Formula & System & Functional & Remark & Result \\
\hline
amorphous SiO2 with 4.1 OH/nm² & reaction C4H10O3P* + H* → BuPO3H2 at a full inhibitor layer of butylphosphonic acid (bound by BuPO3H2 + OH* → PC4H10O3* + H2O; 3.4 per nm²), surface cell area 1.45 nm² & optB88-vdW//r2SCAN+rVV10 & r2SCAN+rVV10 missed its lab check on layers' densities and losses; one patch of a glass that a learned potential made; other bonds change too; the slab has a lower form & heat of reaction at the DFT energy level (ΔE), to adsorbed products 0.82 eV; reaction energy with products at infinite separation 3.73 eV; E_des of the gaseous product 2.91 eV \\
InGaZnO4 (amorphous, low density, 5.53 g/cm³) & O atom (bonded to 1 In, 1 Ga and 1 Zn at 1.87 to 2.11 Å), non-defective cell, melt-quench realization 4 & HSE06 on r2SCAN geometries & such values missed their lab check; a learned potential made the glass & ¹⁷O C_Q 5.41 MHz \\